Computed values

isolated neutral Cu–Pd diatomic system, lowest electronic state found, spin-unrestricted by scalar-relativistic r²SCAN => expectation value of S² at a separation of 1.3 Å 0.76, expectation value of S² at a separation of 1.4 Å 0.76, expectation value of S² at a separation of 1.5 Å 0.76, expectation value of S² at a separation of 1.6 Å 0.76, expectation value of S² at a separation of 1.8 Å 0.76, expectation value of S² at a separation of 2 Å 0.76
InGaZnO4 (R3m) with W on 25% of the In sites (3.1×10²¹ cm⁻³), crystal with Ga and Zn in separate layers, periodic array of neutral dopants, at the undoped r2SCAN lattice, no spin-orbit coupling by HSE06 on r²SCAN geometries (remark: not checked against measurements; dopant states pin the Fermi level, so the carrier count is an estimate) => rigid-band EF − E_CBM of the pure host at equal electron concentration 0.218 eV, N(EF) of the undoped host with rigid bands filled to the same electron concentration 4.5e+20 per eV per cm³
isolated neutral Li–K diatomic system, lowest electronic state found, relative to the separate atoms by scalar-relativistic MP2 (remark: not checked against measurements) => potential energy of interaction with the atoms 0.6 Å apart 117.9 eV, potential energy of interaction with the atoms 0.7 Å apart 79.28 eV, potential energy of interaction with the atoms 0.8 Å apart 55.30 eV, potential energy of interaction with the atoms 0.9 Å apart 38.55 eV, potential energy of interaction with the atoms 1 Å apart 26.60 eV, potential energy of interaction with the atoms 1.1 Å apart 18.27 eV
gaseous Sb(OEt)2, name: diethoxoantimony by PBE0-D3(BJ)//ωB97X-D3(BJ) (remark: not checked against measurements) => vertical ionisation energy (VIE) 7.38 eV, adiabatic ionization potential 6.81 eV, vertical EA 0.83 eV, electron affinity (adiabatic) 1.18 eV, anion vertical electron detachment energy (VEDE) 1.31 eV
monoclinic ZrO2, C dopant on an O site, charge +2, spin 1, on the O site with 3 Zr at a mean 2.09 Å, about C1 symmetry, nucleus: O with 4 Zr at 2.13 to 2.32 Å, 2.58 Å from the atom with the most spin by HSE06 hybrid DFT (remark: this charge is never the stable one; the ground state is unsure) => local p-channel spin population (PAW-sphere projection) 0.024 electrons
amorphous In-Ga-Zn oxide (In:Ga:Zn = 1:3:2), O atom (bonded to 1 In, 1 Ga and 2 Zn; 3.06 Å from the defect) at interstitial H (charge -1; as H on metal; nearest metals Zn at 1.6 Å, Ga at 1.8 Å, Zn at 2.8 Å, Zn at 2.9 Å and Ga at 2.9 Å) by r2SCAN meta-GGA (remark: such values missed their lab check; a learned potential made the glass; usually not the lowest form at this charge) => ¹⁷O QCC (C_Q) -1.56 MHz, EFG asymmetry parameter η 0.24
clean α-Al2O3(0001), surface O atom (bonded to 3 Al, and to Hf of the adsorbate; 0.1 Å below the adsorbate-free surface's top heavy atom; one of 3 alike) beside the adsorbed product of the step Hf(NEtMe)4 → Hf(NEtMe)3* + NEtMe*, coverage 0.73 per nm² by r²SCAN+rVV10 (remark: the product may have lower forms) => shortest O–Al bond length 1.79 Å, largest bond length d(O–Al) 1.99 Å, O(surface)-Hf(adsorbate) bond distance 2.28 Å
gaseous AuCl(PF3), name: chloro(trifluorophosphine)gold by binary-encounter-Bethe (BEB) theory on Hartree-Fock orbitals with an ωB97M-V threshold (remark: not checked against measurements; Hartree-Fock's electronic state may differ from DFT's) => electron-impact ionization rate constant (Maxwellian EEDF, Te = 2 eV) 2.6e-16 m³/s, electron-impact ionization rate constant (Maxwellian EEDF, Te = 3 eV) 2.2e-15 m³/s, electron-impact ionization rate constant (Maxwellian EEDF, Te = 5 eV) 1.5e-14 m³/s, electron-impact ionization rate constant (Maxwellian EEDF, Te = 10 eV) 8e-14 m³/s
initially bare GaAs(110), after adsorbing 17.7 Cl per nm², reaction Cl(g) → Cl(surface), 1.35 nm² cell by r²SCAN+rVV10 (remark: this method missed its lab check on metals; a rebuilt layer, which a real surface needn't reach) => mean energy of reaction for building up this coverage from zero -2.81 eV
S-for-Ge substitution in suspended single-layer GeS with puckered (phosphorene-like) structure by r²SCAN+rVV10 + SOC (remark: the same atoms are lower as another defect; an unsure charge correction; such values missed their lab check) => (0/2−) level relative to the valence band maximum 1.38 eV, (0/2−) level's depth below the conduction band minimum 0.58 eV, (0/-2) charge transition level relative to the vacuum level -3.96 eV
the aqueous equilibrium [Mn(H2O)6]²⁺ + C3H2O4²⁻ ⇌ [Mn(C3H2O4)(H2O)4] + 2 H2O, ligand, in any protonation state: malonate by ωB97M-V/SMD//B3LYP-D4 with 12 explicit outer waters (remark: this method missed its lab check; the method's mean absolute error on like measurements is 1.8 log units) => log10 of the stability constant at 25 °C 4.6, ΔrG⦵(25 °C) -26.2 kJ/mol
0.5 ML O(3-fold hollow)/Mo(110)-(2×1), adsorbed product of the step N2H4 → NHNH2* + H* (N2H4 dissociates at a bond to H), coverage 0.89 per nm² by r²SCAN on r²SCAN+rVV10 geometries (remark: the product may have lower forms) => work function with the adsorbate present 4.33 eV
Zr5CuSb3 [P63/mcm], r2SCAN structure by DFT (PBEsol) => a-axis ρ₀λ figure of merit in the constant-mean-free-path approximation 45.9 ×10⁻¹⁶ Ω m², ρ₀λ product along c (constant mean free path approximation) 11.9 ×10⁻¹⁶ Ω m², resistivity × mean free path (constant MFP, based on direction-averaged conductivity) 23.6 ×10⁻¹⁶ Ω m²
Ir(CH3C(O)CC(CH3)O)(cod) adsorbed on Ir(111), cod: 1,5-cyclooctadiene by rev-vdW-DF2 => net QTAIM charge on the adsorbate -0.11 e, work function change upon adsorption at one adsorbate per 1.61 nm² -1.27 eV, harmonic ν_max of the adsorbate 3087 cm⁻¹
GeO2/Ge(111) stack, Ge atom (bonded to 4 O at 1.72 to 1.74 Å; 3.6 Å into the amorphous GeO2 from the interface) in a stack by HSE06 ΔSCF (remark: atoms' shifts narrowly missed their lab check; one small model of the interface; includes this model's interface dipole) => germanium 2p binding energy minus its average over the interior of the Ge layer 2.11 eV
gas-phase ion-pair formation e⁻ + MnCp(OH) → Mn(OH)⁺ + Cp⁻ + e⁻ by ωB97M-V//ωB97X-D3(BJ) (remark: not checked against measurements) => thermodynamic energy threshold E_thr at 0 K 8.92 eV